Simulation summary

Formula; System; Theory; Remark; Result
elementary step Ti(C6H6)2* → Ti(C6H6)* + C6H6* over Si/Ti-terminated C54-TiSi2(131) with lattice axes ordered a < b < c; -; RPBE//rev-vdW-DF2; the saddle is mainly another motion than the bond's breaking; "reaction barrier measured from the adsorbed reactant 1.08 eV; saddle-point energy with respect to the gaseous reactant 0.88 eV"
O loss from MoO2Cl2* to give MoOCl2* and O* on the Si-terminated (112) facet of tetragonal-phase MoSi2 already carrying 7.3 H adatoms per nm²; slab area 1.24 × 10⁻¹⁴ cm² per cell; rev-vdW-DF2; "this method missed its lab check on clean surfaces' barriers; the surface itself rearranges; the layer rearranges into a higher form than its reference, and a lower one may exist; an adsorbed state may be short-lived; it may split as it lands"; reaction barrier measured from the adsorbed reactant 0.70 eV
reaction iPr-amd* → CH3CH(CH3)NCCH3* + CH3CH(CH3)N* on Ni/Si-terminated NiSi(010) (axes b < a < c); iPr-amd: N,N'-diisopropylacetamidinate; RPBE//rev-vdW-DF2; may include a sideways shift of the top layer, which this method favours; reaction barrier measured from the adsorbed reactant 0.94 eV
the reaction acac* → CH3CCHC(CH3)O* + O* on Al/Cu-terminated η2-CuAl(001) (axes b < c < a); acac: acetylacetonate; rev-vdW-DF2; this method missed its lab check; reaction barrier measured from the adsorbed reactant 0.29 eV
elementary step MoO2F2* → MoO2F* + F* on CO-covered Mo(110) with 10.7 preadsorbed CO per nm²; slab area 1.12 × 10⁻¹⁴ cm² per cell; RPBE//rev-vdW-DF2; "the barrier may be too high, as the path starts above the reactants' lowest state; the layer rearranges into a higher form than its reference, and a lower one may exist; the reactant is unbound in this method, so this means little"; reaction barrier measured from the adsorbed reactant 1.39 eV
Si3H8* → SiH3SiHSiH3* + H* on Co/Si-terminated CoSi(100) with 0.6 iPr-dad per nm²; 1.56 nm² cell, iPr-dad: 1,4-diisopropyl-1,4-diazabutadiene; rev-vdW-DF2; "this method missed its lab check on clean surfaces' barriers; an adsorbate has partly split; an adsorbed state may be short-lived; it may split as it lands"; reaction barrier measured from the adsorbed reactant 0.30 eV
reaction Ru(Me-amd)2(CO)2* → Ru(Me-amd)2(CO)* + CO* on Al-terminated RuAl(100) precovered with 2.5 CH3 per nm²; 1.61 nm² cell, Me-amd: N,N'-dimethylacetamidinate; r2SCAN+rVV10//rev-vdW-DF2; "the same calculation in rev-vdW-DF2 missed its lab check on clean surfaces' barriers; the barrier may be far too high, as the path may not begin at the reactant's lowest pose; the saddle has no imaginary mode on a rigid slab; DFT didn't follow the whole path"; "reaction barrier measured from the adsorbed reactant 1.15 eV; ΔETS relative to the clean surface (gas-phase reference for both) -0.39 eV"
SiH3N(CH3)2_ad → N(CH3)2_ad + SiH3_ad on F-precovered TaSi2(10-12) (Si-term., 15.7 F_ad/nm²); slab area 1.53 × 10⁻¹⁴ cm² per cell; RPBE//rev-vdW-DF2; "the surface itself rearranges; the layer rearranges into a lower form than its reference; it may split as it lands; the layer has a lower arrangement that the search missed; the barrier may be too high, as the path starts above the reactants' lowest state; counts from the reactant's rearranged layer; the top may be too high, as its layer is in a higher form than the reactant's; the search may have missed a lower arrangement of the layer; may include a further rebuilding of the surface; only an estimate, as no saddle converged"; reaction barrier measured from the adsorbed reactant 2.90 eV
the reaction CHCHCCCHCHCC* → CCHCCCHCHCC* + H* on Rh(100); -; optB88-vdW//rev-vdW-DF2; the same calculation in rev-vdW-DF2 missed its lab check; reaction barrier measured from the adsorbed reactant 0.78 eV
reaction HI* → H* + I* on Si-terminated tetragonal WSi2(112) precovered with 6.4 I per nm²; slab area 1.24 × 10⁻¹⁴ cm² per cell; RPBE//rev-vdW-DF2; the surface itself rearranges; "reaction barrier measured from the adsorbed reactant 1.26 eV; reverse reaction barrier with respect to separately adsorbed products 1.48 eV; saddle-point energy with respect to the gaseous reactant 1.32 eV; ΔETS relative to the clean surface (gas-phase reference for both) 1.21 eV"
C2H2(ads) → CHC(ads) + H(ads) on Al-terminated Ni2Al3(10-11); -; rev-vdW-DF2; this method missed its lab check; "reaction barrier measured from the adsorbed reactant 1.60 eV; saddle-point energy with respect to the gaseous reactant -1.31 eV"
scission of NO* into N* and O* on a HfN(100) surface exposing both Hf and N; -; rev-vdW-DF2; "this method missed its lab check; the path may rise further; only an estimate, as no saddle converged"; reaction barrier measured from the adsorbed reactant 0.27 eV
the reaction Ni(CH2CHCH2)2* → Ni(CH2CHCH2)(CH2CHCH)* + H* on Al-terminated NiAl(100); -; optB88-vdW//rev-vdW-DF2; the same calculation in rev-vdW-DF2 missed its lab check; "reaction barrier measured from the adsorbed reactant 0.78 eV; saddle-point energy with respect to the gaseous reactant -2.95 eV"
the reaction SiH3N(C(CH3)(NCH(CH3)2))(CH(CH3)2)* → SiH2N(C(CH3)(NCH(CH3)2))(CH(CH3)2)* + H* on Co/Si-terminated CoSi2(110); -; rev-vdW-DF2; "this method missed its lab check; a lower, chelated state may have been missed; it probably has a faster way to split"; reaction barrier measured from the adsorbed reactant 0.59 eV
reaction RuO(dmbd)* → Ru(dmbd)* + O* on Ru(10-11); dmbd: 2,3-dimethylbutadiene; optB88-vdW//rev-vdW-DF2; the same calculation in rev-vdW-DF2 missed its lab check; reaction barrier measured from the adsorbed reactant 0.03 eV
reaction cyclo[CH(SiH2)CHCHCHCH]* → (Cp)* + SiH2* on Si/Ti-terminated Ti5Si3(0001); -; optB88-vdW//rev-vdW-DF2; "the same calculation in rev-vdW-DF2 missed its lab check; the program warned about an electronic state"; reaction barrier measured from the adsorbed reactant 0.47 eV
reaction Al(C2H5)2(acac)* → Al(C2H5)(acac)* + C2H5* on Al/Cu-terminated θ-CuAl2(101); acac: acetylacetonate; RPBE//rev-vdW-DF2; "the saddle has no imaginary mode on a rigid slab; the surface itself rearranges; the barrier may be too low, as DFT didn't follow the whole path; the barrier may be far too high, as the path may not begin at the reactant's lowest pose; the reactant is unbound in this method, so this means little"; reaction barrier measured from the adsorbed reactant 1.11 eV
reaction Co(CO)4* → Co(CO)3* + CO* on Al/Co-terminated CoAl(110) precovered with 3.3 C2H5 per nm²; slab area 0.91 × 10⁻¹⁴ cm² per cell; rev-vdW-DF2; "this method missed its lab check on clean surfaces' barriers; it may split as it lands; the barrier may be too high, as the path starts above the reactants' lowest state"; reaction barrier measured from the adsorbed reactant 0.90 eV
reaction Hf(CH3)Cp2* → Hf(CH3)(Cp)* + (Cp)* on Si-terminated HfSi(210) (axes b < c < a); -; rev-vdW-DF2; this method missed its lab check; reaction barrier measured from the adsorbed reactant 0.30 eV
reaction ScCp2Cl* → ScCpCl* + (Cp)* on Al/Sc-terminated Al3Sc(111) precovered with 5.4 C2H5 per nm²; slab area 2.03 × 10⁻¹⁴ cm² per cell; rev-vdW-DF2; "this method missed its lab check on clean surfaces' barriers; the layer rearranges into a higher form than its reference, and a lower one may exist; DFT didn't follow the whole path"; "reaction barrier measured from the adsorbed reactant 2.83 eV; saddle-point energy with respect to the gaseous reactant 2.12 eV"
CH3* → CH2* + H* on Ir(100); -; r2SCAN+rVV10//rev-vdW-DF2; the same calculation in rev-vdW-DF2 missed its lab check; reaction barrier measured from the adsorbed reactant 0.12 eV
Al(C2H5)2–Br bond-breaking step Al(C2H5)2Br* → Al(C2H5)2* + Br* on Al-terminated D023-ZrAl3(110); -; r2SCAN+rVV10//rev-vdW-DF2; "the same calculation in rev-vdW-DF2 missed its lab check; a reactant or product has no intact minimum"; "reaction barrier measured from the adsorbed reactant 0.02 eV; saddle-point energy with respect to the gaseous reactant -1.80 eV"
reaction HN(CH3)2* → N(CH3)2* + H* on Al-terminated γ-TiAl(110) precovered with 8.8 C per nm²; slab area 1.37 × 10⁻¹⁴ cm² per cell; rev-vdW-DF2; "this method missed its lab check on clean surfaces' barriers; the surface itself rearranges; the layer rearranges into a lower form than its reference; the layer has a lower arrangement that the search missed; counts from the reactant's rearranged layer; may include a further rebuilding of the surface; the layer is metastable"; reaction barrier measured from the adsorbed reactant 0.43 eV
the reaction AlI3* → AlI2* + I* on Al-terminated Al3Ta(110) precovered with 17.9 Ta per nm²; 1.4 nm² cell; rev-vdW-DF2; "this method missed its lab check on clean surfaces' barriers; an adsorbed state may be short-lived; it may split as it lands; further bonds break past the saddle"; reaction barrier measured from the adsorbed reactant 0.02 eV
the reaction SiH2I2* → SiHI2* + H* on Si-terminated Mo3Si(110) precovered with 17.0 O per nm²; 1.35 nm² cell; rev-vdW-DF2; "this method missed its lab check on clean surfaces' barriers; the surface itself rearranges; the layer rearranges into a lower form than its reference; it may split as it lands; the layer has a lower arrangement that the search missed; the barrier may be too high, as the path starts above the reactants' lowest state; the saddle has no imaginary mode on a rigid slab; counts from the reactant's rearranged layer; the top may be too high, as its layer is in a higher form than the reactant's; the search may have missed a lower arrangement of the layer; may include a further rebuilding of the surface; the saddle is mainly another motion than the bond's breaking"; reaction barrier measured from the adsorbed reactant 1.36 eV
Ta(CH3O)4(NH)(ads) → Ta(CH3O)4(ads) + NH(ads) on ε-TaN(10-11) (N termination); -; r2SCAN+rVV10//rev-vdW-DF2; the same calculation in rev-vdW-DF2 missed its lab check; reaction barrier measured from the adsorbed reactant 0.36 eV
the reaction Ti(N(CH3)2)2Cl2* → Ti(CH3NCH2)(N(CH3)2)Cl2* + H* on Al-terminated Al3Ti(110) precovered with 5.0 C2H5 per nm²; 1.4 nm² cell; rev-vdW-DF2; "this method missed its lab check on clean surfaces' barriers; the barrier may be too high, as the path starts above the reactants' lowest state; the program warned about an electronic state; the layer rearranges into a higher form than its reference, and a lower one may exist"; "reaction barrier measured from the adsorbed reactant 2.19 eV; saddle-point energy with respect to the gaseous reactant 1.67 eV"
CCHCHCHC* dissociation to CCHCHCC* and H* on the Al/Ir-terminated IrAl(110) surface at a preadsorbed Al coverage of 15.6 nm⁻²; slab area 1.02 × 10⁻¹⁴ cm² per cell; rev-vdW-DF2; "this method missed its lab check on clean surfaces' barriers; the surface itself rearranges"; "reaction barrier measured from the adsorbed reactant 1.98 eV; reverse reaction barrier with respect to separately adsorbed products 1.23 eV; ΔETS relative to the clean surface (gas-phase reference for both) 0.27 eV"
the reaction SiH2Br2* → SiH2Br* + Br* on Si-terminated Mo5Si3(110); -; rev-vdW-DF2; "this method missed its lab check; it probably has a faster way to split"; "reaction barrier measured from the adsorbed reactant 0.64 eV; saddle-point energy with respect to the gaseous reactant -0.83 eV"
Mo((CH3)3CN)2(NH3)* → Mo((CH3)3CN)2* + NH3* on Mo/N-terminated β-Mo2N(001); -; rev-vdW-DF2; "this method missed its lab check; the program warned about an electronic state"; reaction barrier measured from the adsorbed reactant 0.28 eV